DFT results

compound & space group & theory & remark & E_mix (ref. SrNi2Zn3 and SrNi2Mg3, both P6/mmm) [meV atom⁻¹] \\
\hline
Sr2Ni4Mg3Zn3 & Cmmm & r²SCAN & doubtful: the cell and its end members may not have kept one structure & 12.80 \\